Calculated properties

PBEsol ΔSCF on r2SCAN+rVV10 geometries gives a surface Ir atom (bonded to 9 Ir, and to Si of the adsorbate; 0.1 Å above the adsorbate-free surface's top heavy atom; one of 2 alike) beside intact adsorbed SiCl2 on bare Ir(111) (coverage 0.98 per nm²) (remark: its lab check passed, but had no case like this; at best metastable, as a reacted form is lower) an Ir 4f7/2 binding energy (referenced to the Fermi level, calibrated to one measured line) of 60.43 eV and a XPS chemical shift of Ir 4f7/2 from the substrate component of -0.38 eV.